* orthorhombic Mo3NbN4 (Cmmm, no. 65): optB88-vdW DOS within ~0.2 eV of E_F 0.611 states/eV per atom
* orthorhombic Pt2GeSi (Pmc21, no. 26): PBEsol DOS within ~0.2 eV of E_F 0.235 states/eV per atom
* Ru4PtNi3 (P4/mmm): PBE DOS within ~0.2 eV of E_F 1.432 states/eV per atom
* orthorhombic CoAuSn8 (C222, no. 21): r²SCAN DOS within ~0.2 eV of E_F 0.340 states/eV per atom
* trigonal MgSiAs2 (P3m1, no. 156): LDA DOS within ~0.2 eV of E_F 0.247 states/eV per atom, avg. Fermi velocity v_F 3.027 10⁵ m/s
* rhombohedral Bi (R-3m, no. 166), uniaxial ε_[1-100] = +3%, ε_⊥ = 0: PW91 (remark: doubtful) DOS within ~0.2 eV of E_F 0.087 states/eV per atom
* tetragonal CuO (P42/mmc, no. 131), uniaxial ε_[110] = +2%, ε_⊥ = 0: AM05 DOS within ~0.2 eV of E_F 0.547 states/eV per atom, avg. Fermi velocity v_F 3.034 10⁵ m/s, energy difference ΔE with respect to the unstrained lattice 1.794 meV/atom, uniaxial tensile stress (negative in compression) 2.695 GPa
* monoclinic Ag2As2S3Te3 (Cm, no. 8), (001)-plane biaxial strain: +1%: PBE DOS within ~0.2 eV of E_F 0.345 states/eV per atom, energy difference ΔE with respect to the unstrained lattice 0.273 meV/atom, ⟨σ_∥⟩ (tension positive) 0.247 GPa
* AgCuAl (Imm2), +3% uniaxial strain along [001], other dimensions held: r²SCAN DOS within ~0.2 eV of E_F 0.230 states/eV per atom, avg. Fermi velocity v_F 11.47 10⁵ m/s
* ZrSi3C2Ge2 (R3m), at 4 GPa: GFN1-xTB (tight binding) DOS within ~0.2 eV of E_F 0.576 states/eV per atom
* Ga2Al2N3As (Pm): LDA DOS within ~0.2 eV of E_F 0.066 states/eV per atom
* hexagonal GdZnTl (P63/mmc, no. 194), (0001)-plane biaxial strain: +1.6%: PBE (remark: doubtful) DOS within ~0.2 eV of E_F 0.589 states/eV per atom, spin polarization P close to the Fermi level -29.47 %